Computed values

Q: What does DFT (LDA) give for δ′-Ti2N [I41/amd] (-2.4% biaxial strain in the (001) plane, other dimensions held)?
A: The calculated bandgap energy is 0.00 eV.

Q: What does DFT-r2SCAN give for rutile GeO2 [P42/mnm] (+1.5% biaxial strain in the (001) plane, other dimensions held)?
A: The calculated bandgap energy is 1.96 eV.
Experimentally, unstrained GeO2 (rutile, P42/mnm) has a band gap of 4.68 eV.

Q: What does revPBE give for cubic TaZn₂ [Fd3̄m]?
A: The calculated bandgap energy is 0.00 eV.

Q: What does DFT-PBEsol give for rhombohedral AlInO₃ [R32]?
A: The calculated bandgap energy is 2.47 eV.

Task: estimate the DFT-r2SCAN result for orthorhombic MoReS₂Te₂ [Imm2] (+2% biaxial strain in the (010) plane, other dimensions held).
Answer: calculated bandgap energy 0.00 eV

Q: What does HSE06@PBE give for tetragonal Cd₂HgTe₃ [I4̄m2] (-2.4% biaxial strain in the (001) plane) (remark: doubtful: the k-mesh, or the interpolation on it, may be too coarse)?
A: The calculated bandgap energy is 0.91 eV.

Task: estimate the DFT-HSE06 result for NaCrO2 [C2/m].
Answer: calculated bandgap energy 4.71 eV

Q: What does DFT (LDA) give for tetragonal AgCo₄Cu₃ [I4/mmm] (+2.4% uniaxial strain along [001], other dimensions held)?
A: The calculated bandgap energy is 0.00 eV.

Task: estimate the LDA (VWN) result for rhombohedral BiO₃Sb [R3̄].
Answer: calculated bandgap energy 2.03 eV

Q: What does GW (G0W0 from PBEsol) give for tetragonal ordered Hf₀.₂₅Zr₀.₇₅O₂ [P4̄m2]?
A: The calculated bandgap energy is 5.79 eV.

Q: What does PBE0 give for BN [F-43m]?
A: The calculated bandgap energy is 6.54 eV.
Measurements on it find a band gap of 6.5 eV (cubic, 300 K).

Task: estimate the DFT-PBEsol result for orthorhombic AuLi₄Pb₄Pd₃ [C222].
Answer: calculated bandgap energy 0.00 eV

Task: estimate the DFT-PBEsol result for hexagonal Ag₃Ga₂Zn₃ [P6̄m2].
Answer: calculated bandgap energy 0.00 eV

Q: What does revPBE give for tetragonal CdPbSTe [P4/mmm]?
A: The calculated bandgap energy is 0.00 eV.

Q: What does HSE06@PBE give for hexagonal ordered Ge₁.₅Si₁.₅N₄ [P6̄] (+1.5% biaxial strain in the (0001) plane)?
A: The calculated bandgap energy is 4.12 eV.

Task: estimate the GW (G0W0 from PBEsol) result for Zn2SSe [P-4m2] (+1.6% biaxial strain in the (110) plane).
Answer: calculated bandgap energy 2.24 eV